Simulation summary

We ran r2SCAN+rVV10 on orthorhombic Ag3PS4(010) on top of cubic GeTe(111) and found that its ideal work of separation is 0.395 J/m2, its shortest film–substrate distance is 2.57 Å and its interface dipole potential step ΔV is 0.549 eV. We ran r2SCAN+rVV10 on cubic Na(110) on top of rhombohedral Ni3S2(01-12), lattice match 3 and found that its ideal work of separation is 1.65 J/m2, its shortest film–substrate distance is 2.69 Å and its contact potential difference Φ(film) − Φ(substrate) is -2.30 eV. When cubic CoSi(100) on top of cubic Ge(100) is calculated with r2SCAN+rVV10 (remark: this method failed a lab check: work of separation), the ideal work of separation is 2.05 J/m2. When scheelite-structured CaMoO4(001) with a Pd(001) overlayer is calculated with r2SCAN+rVV10 (remark: this method failed a lab check: a work of adhesion's change between two substrates), the ideal work of separation is 0.850 J/m2, the work of adhesion (capped at twice the metal surface energy) is 0.848 J/m2 and the Young contact angle θ_Y is 127 deg.